Compound & Space group & System & Method & Remark & Result \\
\hline
Ca$_{2}$Au$_{2}$AsSb & P3m1, trigonal & +2% equibiaxial strain in (0001) & DFT-LDA & - & density of states within about 0.2 eV of the Fermi level 0.097 states/eV per atom \\
Be$_{4}$Zn$_{2}$Se$_{5}$Te & P3m1, trigonal & - & HSE06 hybrid DFT & - & calculated smallest direct gap 2.874 eV \\
RuNiAg$_{5}$Al & Pmm2, orthorhombic & - & GGA-PBEsol & - & formation energy 0.18 eV/atom \\
Ag$_{2}$V$_{2}$TiSe$_{6}$ & P-31m, trigonal & - & MACE-MPA-0 (machine-learned potential) & without LO-TO splitting & highest zone-center phonon 216 cm-1 \\